Calculated properties

At the rev-vdW-DF2 with HSE06 band edges level, a Si substitutional on B (Si_B) in zinc-blende boron monophosphide (Δμi = 0 for all elements, relative to the elemental phases) (remark: not checked against measurements) shows a defect formation energy at mid-gap of 2.10 eV and an energetically most favorable charge state, Fermi level halfway between VBM and CBM of 1 e.

According to rev-vdW-DF2//r²SCAN+rVV10, the reaction O-[C6H15Si]* + Hf(NMe2)4 → O-Hf(NMe2)3* + [C6H15Si]NMe2 (Hf(NMe2)4 = tetrakis(dimethylamido)hafnium) at a full inhibitor layer of butyl(dimethylamino)dimethylsilane (bound by SiMe2(nBu)(NMe2) + H* → SiC6H15* + C2H7N; 2.1 per nm²) on OH-terminated amorphous SiO2 (4.1 OH nm⁻²) (simulation cell cross-section 1.45 nm²) (remark: not checked against measurements; one patch of a glass that a learned potential made; the slab has a lower form) has a ΔE, separated reactants → adsorbed products of 0.85 eV.

According to r²SCAN+rVV10, HfCp2Me2 adsorbed on bare Cu(111) (molecularly adsorbed at 1.14 per nm²) has a net Bader charge of the adsorbate of 0.04 e and a work function change upon adsorption of -1.06 eV.

According to LAK on r²SCAN geometries, an O atom (bonded to 2 In, 1 Ga and 1 Zn; 3.29 Å from the defect) at an O vacancy (charge 0; the missing O was bonded to 3 In and 1 Ga; nearest metals Ga at 1.4 Å, In at 1.9 Å, In at 2.2 Å, In at 2.6 Å and Ga at 3.4 Å) in amorphous InGaZnO4 (remark: such values missed their lab check; a learned potential made the glass) has a C_Q (e²qQ/h) of ¹⁷O of -1.54 MHz.

At the r²SCAN+rVV10 level, a gain peak (mostly the antisymmetric C-H stretch of CH3 bonded to Si) in the infrared difference spectrum (after less before, reacting groups only, field normal to the surface, 20 cm-1 line width) of the step SiH3CH3(g) → SiH2CH3* + H* (at the two atoms of one dimer (bare Si and bare Si)) on silicon (001) (clean, 2x1 reconstruction) (supercell cross-section 2.4 nm²) (remark: the product may have lower forms) shows a harmonic wavenumber of 3103 1/cm.

At the r²SCAN on r²SCAN+rVV10 geometries level, a surface O atom (bonded to N of the adsorbate; 1.9 Å above the adsorbate-free surface's top heavy atom) beside reacted NF3 (split into NO (with O from the slab, with no bond to the surface) and 3 × F (on Ir)) on 0.25 ML O(fcc)/Ir(111)-(2×2) (adsorption density 0.98 nm⁻²) (remark: other products may be lower) shows a ground-state QTAIM charge of O of -0.56 e and a Bader charge on core-ionised O, counting the hole's positive charge of -0.47 e.

According to PBEsol on HSE06 geometries, an O vacancy with added 2 H (charge +4; 0.3 Å into the amorphous InGaZn4O7 from the interface; nearest its centre are O at 0.6 Å, H at 1.5 Å and Zn at 1.8 Å) in a stack of bilayer of a-Al2O3 on top of a-InGaZn4O7 (remark: atoms' shifts narrowly missed their lab check; one small model of the interface; includes a wider rearrangement of the stack; atoms move off their sites; the passivant doesn't stay bonded at the defect) has a defect-induced initial-state Zn 2p core-level shift for one atom 4.0 Å from the defect center of 0.22 eV, a defect-induced Al 2p XPS binding energy shift in the initial-state approximation for an atom located 4.1 Å from the center of the defect, ranked 3rd of the 3 types there in descending order of value of 0.70 eV, a defect-induced initial-state Al 2p binding-energy shift for one atom 4.1 Å from the defect center (2nd highest value among 3 site types at that distance) of 0.89 eV, a change in Al 2p binding energy on introducing the defect (initial-state model, single-atom value, highest among 3 kinds of site 4.1 Å from the defect centre) of 1.67 eV, a defect-induced initial-state Ga 2p core-level shift for one atom 4.4 Å from the defect center of 0.67 eV and a defect-induced initial-state Zn 2p core-level shift for one atom 5.0 Å from the defect center of 0.36 eV.

At the harmonic transition-state theory on RPBE//rev-vdW-DF2 level, the reaction Mo(C6H6)* + O* → Mo* + cyclo[CH(O)CHCHCHCHCH]* on Mo(111) (remark: the saddle is only one stage's, and another may be higher; DFT didn't follow the whole path) shows a log10 of the forward rate constant in site⁻¹ s⁻¹ at 200 °C and unit coverages of -12.1, a log10 of the forward rate constant in site⁻¹ s⁻¹ at 300 °C and unit coverages of -8.0, a log10 of the forward rate constant in site⁻¹ s⁻¹ at 400 °C and unit coverages of -5.0 and a log₁₀(k_−1/s⁻¹), reverse step, per site with θ = 1 for each reacting adsorbate, T = 300 °C of 9.6.